DFT results

CaF₂(110) deposited on Ge(110), coincidence cell 2 / r2SCAN+rVV10 / interface separation energy: 0.622 J/m^2 / minimum interfacial distance: 2.04 Å / potential step due to the interface dipole: -2.52 eV
Tb(10-10) deposited on BaZrO₃(100) / r2SCAN+rVV10 (remark: this method failed a lab check: work of separation) / interface separation energy: 1.64 J/m^2
BaS(100) deposited on Si(100), coincidence cell 3 / r2SCAN+rVV10 / minimum interfacial distance: 2.20 Å / potential step due to the interface dipole: -1.82 eV
WN(10-12) deposited on Zn₃P₂(001) / r2SCAN+rVV10 / minimum interfacial distance: 2.36 Å / potential step due to the interface dipole: -0.225 eV